Calculated properties

At the r2SCAN+rVV10 level, BaPb4Se5 (space group I4/mmm) shows a volume of 31 Å3/atom.

According to r2SCAN meta-GGA, B2S3 (space group P1) has a r2SCAN starting-point direct band gap of 2.76 eV.

At the HSE06 hybrid DFT level, zinc-blende BP shows a calculated band gap Eg of 1.9 eV. Experiment gives it a band gap of 2.0 eV (adamantine, 300 K).

According to r2SCAN meta-GGA, K4Al3Si3O12Cl (space group P-43n) has an E_f of -3.0 eV atom⁻¹.

At the Boltzmann equation in PET-MAD, on a structure that the potential relaxed and DFT didn't level, RbKTe2 (space group P63/mmc) (temperature: 300) shows a relative coherence contribution to the lattice thermal conductivity at room temperature (BTE, machine-learned potential) of 7 %, a proportion of heat-carrying phonon scattering due to 4-phonon interactions at room temperature (Peierls-Boltzmann equation, machine-learning force field) of 15 % and a phonon mean-free-path at a normalised accumulated thermal conductivity of 0.5 at room temperature (Peierls–Boltzmann equation, ML interatomic potential) of 11.6 nm.

According to r2SCAN meta-GGA, NaZnP (space group Pnma) has a maximum eigenvalue of the hole effective-mass tensor of 1.00 m_e, a VB1–VB2 splitting at the VBM of 0.05 eV, a minimum interband spacing to the next-higher band over near-edge electron states of 0.00 eV, a minimum splitting between the top two valence bands near the VBM of 0.00 eV and a heavier-carrier mean m* of 0.77 m_e.

According to DD-r2SCANH with spin-orbit coupling, KIBr4 (space group I4/mcm) has an Eg^dir − Eg (DD-r2SCANH) of 0.03 eV.

At the HSE06 hybrid DFT level, NaAlGeO4 (space group I-4) shows a calculated Eg^dir of 6.16 eV.

According to r2SCAN meta-GGA, Co3Al2Si4 (space group P-3m1) has an E_f of -0.4 eV atom⁻¹.

According to r2SCAN meta-GGA, LaOs2B2 (space group Fddd) has a r2SCAN logarithmically averaged phonon energy ħω_log of 17.4 meV and a λ⟨ω²⟩ (r2SCAN) of 329 meV².

According to r2SCAN+rVV10, BaCN2 (space group Pnnm) has a density of 3.86 g/cm³, an energy above the lowest-energy combination of other phases of 25 meV atom⁻¹ and a cohesive energy of 5.85 eV atom⁻¹. In the lab, BaCN2 (orthorhombic, Pn21a or Pnma) shows a density of 3.11 g/cm³ (single crystal, X-ray density, X-ray diffraction).

At the r2SCAN meta-GGA level, Zr2TiN3 (space group Immm) shows an E_f of -1.9 eV atom⁻¹.